crystal; space group; functional; bulk modulus [GPa]
tetragonal YNiRh4Ga2; P4/mmm, tetragonal; DFT (r2SCAN); 180
L12 MgAg3; Pm-3m, cubic; DFT (r2SCAN); 88
monoclinic Y2RuO6; P21/c, monoclinic; DFT (r2SCAN); 84
tetragonal HfZrTiZn; P4mm, tetragonal; DFT (r2SCAN); 107
tetragonal HfRh4Zn2Si; P4/mmm, tetragonal; DFT (r2SCAN); 216
rhombohedral Bi2MgSnO6; R3, rhombohedral; DFT (r2SCAN); 93
CdMoTeO6; P-421m; r2SCAN+rVV10; 68
Sb3SeS3; P-1; r2SCAN+rVV10; 17
tetragonal YPd2GaSi; P4/nmm, tetragonal; DFT (r2SCAN); 131
tetragonal La3AgAu2; P4/mmm, tetragonal; DFT (r2SCAN); 65
Mn6CoRu; Cmmm; DFT (r2SCAN); 118
KCrVCl6; P-31c; r2SCAN+U+rVV10; 24